## HfS2 (P-3m1) with P on 2.08% of the S sites (6.2×10²⁰ cm⁻³), bulk layered crystal, periodic array of neutral dopants, at the undoped r2SCAN+rVV10 lattice
r2SCAN+rVV10 results
remark: not checked against measurements
mean stress-free linear lattice strain: -0.066 %
lattice strain parallel to c on releasing the cell constraint: -0.452 %
fractional change in lattice spacing normal to c if the supercell were relaxed: 0.126 %
relative change in lattice parameter per unit dopant concentration: -1.07 Å³
computed bandgap shift caused solely by the dopants' lattice strain: -0.012 eV

## heavily doped AlSb (F-43m) with 3.12% substitution of Al by Sn ([Sn] = 5.4×10²⁰ cm⁻³), periodic array of neutral dopants, at the undoped r2SCAN+rVV10 lattice
DFT (r2SCAN) results
remark: not checked against measurements
mean stress-free linear lattice strain: 0.248 %
relative change in lattice parameter per unit dopant concentration: 4.64 Å³
computed bandgap shift caused solely by the dopants' lattice strain: 0.010 eV

## V-doped SiGe (F-43m, 6.25% of Ge sites substituted, 1.5×10²¹ cm⁻³), ordered alloy, periodic array of neutral dopants, at the undoped r2SCAN lattice
DFT (r2SCAN) results
remark: not checked against measurements
mean stress-free linear lattice strain: 0.251 %
relative change in lattice parameter per unit dopant concentration: 1.71 Å³
computed bandgap shift caused solely by the dopants' lattice strain: 0.012 eV

## anatase TiO₂ (I41/amd) with a 1.56% Si fraction on the Ti sublattice (4.6×10²⁰ cm⁻³), periodic array of neutral dopants, at the undoped r2SCAN lattice
DFT (r2SCAN) results
remark: not checked against measurements
mean stress-free linear lattice strain: -0.132 %
lattice strain parallel to c on releasing the cell constraint: -0.130 %
fractional change in lattice spacing normal to c if the supercell were relaxed: -0.133 %
relative change in lattice parameter per unit dopant concentration: -2.89 Å³
computed bandgap shift caused solely by the dopants' lattice strain: 0.005 eV

## GaP (F-43m) with B on 3.12% of the Ga sites (7.7×10²⁰ cm⁻³), periodic array of neutral dopants, at the undoped r2SCAN lattice
DFT (r2SCAN) results
remark: not checked against measurements
mean stress-free linear lattice strain: -0.519 %
relative change in lattice parameter per unit dopant concentration: -6.73 Å³
computed bandgap shift caused solely by the dopants' lattice strain: -0.026 eV

## P-4m2 GaAlAs₂ with 3.4×10²⁰ Zn atoms/cm³ occupying 3.12% of the Al positions, ordered alloy, periodic array of neutral dopants, at the undoped r2SCAN lattice
DFT (r2SCAN) results
remark: not checked against measurements
mean stress-free linear lattice strain: -0.011 %
lattice strain parallel to c on releasing the cell constraint: 0.013 %
fractional change in lattice spacing normal to c if the supercell were relaxed: -0.023 %
relative change in lattice parameter per unit dopant concentration: -0.32 Å³
computed bandgap shift caused solely by the dopants' lattice strain: 0.000 eV

## InAlP2 (P-4m2) with S on 6.25% of the P sites (1.4×10²¹ cm⁻³), ordered alloy, periodic array of neutral dopants, at the undoped r2SCAN lattice
DFT (r2SCAN) results
remark: not checked against measurements; rough, as the carriers share unlike valleys
mean stress-free linear lattice strain: -0.006 %
lattice strain parallel to c on releasing the cell constraint: 0.569 %
fractional change in lattice spacing normal to c if the supercell were relaxed: -0.293 %
relative change in lattice parameter per unit dopant concentration: -0.04 Å³
computed bandgap shift caused solely by the dopants' lattice strain: -0.030 eV

## heavily doped SiGe (F-43m) with 0.926% substitution of Ge by N ([N] = 2.2×10²⁰ cm⁻³), ordered alloy, periodic array of neutral dopants, at the undoped r2SCAN lattice, site symmetry 3m
DFT (r2SCAN) results
remark: not checked against measurements
mean stress-free linear lattice strain: -0.148 %
relative change in lattice parameter per unit dopant concentration: -6.82 Å³
computed bandgap shift caused solely by the dopants' lattice strain: -0.007 eV